compound  symmetry  method  interband ε2 (0.5 eV)  interband ε2 (0.75 eV)  interband ε2 (1 eV)  interband ε2 (1.25 eV)  interband ε2 (1.5 eV)  interband ε2 (2 eV)
HfPSe  Immm  r2SCAN  27  16  9.1  6.1  5.2  5.7